Calculated properties

PBEsol run on BaMgO2 (barium magnesium oxide) (space group P4/nmm, #129), at 16 GPa finished: calculated bandgap energy = 2.7 eV
TM run on CuNb2Sb3 (copper niobium antimonide) (space group P-4m2, #115), +1.5% uniaxial strain along [001], other dimensions held finished: electronic DOS in a window of about ±0.2 eV centered on the Fermi energy = 0.627 states/eV per atom, ΔE vs. the undeformed cell = 2.893 meV atom⁻¹, uniaxial stress (tension positive) = 3.483 GPa
rMS-RPBEl run on Hf-Cu-In compound HfCu2In (space group Fm-3m, #225) finished: electronic DOS in a window of about ±0.2 eV centered on the Fermi energy = 0.317 states/eV per atom, average electron speed at the Fermi level = 7.466 10⁵ m/s
N12 run on CsRbK2OI2 (space group I4mm) finished: electron effective mass = 0.35 mₑ
HSEsol+SOC run on Al4BAs3Sb2 (space group Cm) finished: calculated bandgap energy = 1.1 eV
r2SCAN run on B1 Ni4 P1 (space group P4/mmm, #123) finished: phonon-limited basal-plane resistivity at 300 K = 10.56 μΩ cm, ρph(300 K) along c = 8.760 μΩ cm, electron-phonon interaction constant lambda = 0.316, electron mean free path λ (300 K) = 12.35 nm
MACE-MPA-0 (machine-learned potential) run on La4SnSe3 (space group I4/mmm) finished: c44 = 19.71 GPa, Poisson's ratio νH in the Hill approximation = 0.273, polycrystalline P-wave velocity = 4.070 km/s, transverse elastic wave velocity in the polycrystal = 2.273 km/s, Debye characteristic temperature from elastic data = 241.8 K
optB88-vdW run on tetradymite-type Sb2SeTe2, +6.75% shear strain between [1-100] and [0001] finished: lowest optical phonon frequency at Γ (imaginary shown as negative) = 41.18 cm^-1
vdW-DF run on Ga4Al4TeSe7 (space group P3m1), +2% uniaxial strain along [11-20], other dimensions held finished: calculated bandgap energy = 1.0 eV
rMS-RPBEl run on Na2HgTe (sodium mercury telluride) (space group Fm-3m, #225) finished: direction-averaged hole mass mh (harmonic mean) = 0.315 mₑ
r2SCAN run on Cs2ScInBr6 (cesium scandium indium bromide) (space group R-3, #148) finished: lowest optical phonon frequency at Γ (imaginary shown as negative) = 14.68 cm^-1, mean high-frequency relative permittivity = 3.634, long-wavelength index of refraction (isotropic average) = 1.906
HSE06 run on FeRhCoSi (iron rhodium cobalt silicide) (space group F-43m, #216), -1% uniaxial strain along [001] finished: calculated bandgap energy = 0.0 eV